When KNaLiRhH₆ (F4̄3m) is calculated with mBEEF, the mixing energy relative to Na₂LiRhH₆ and K₂LiRhH₆ in the Fm3̄m structure is 22.07 meV per atom.